Computed values

At the r²SCAN level, interstitial B at the Σ3 (112)[1-10] symmetric tilt grain boundary in L12 Al3Sc (0.61 solutes per nm² of boundary) shows a minimum B-Al distance of 2.12 Å, a minimum B-Sc distance of 2.64 Å and an expansion normal to the boundary relative to the clean boundary of 0.05 Å.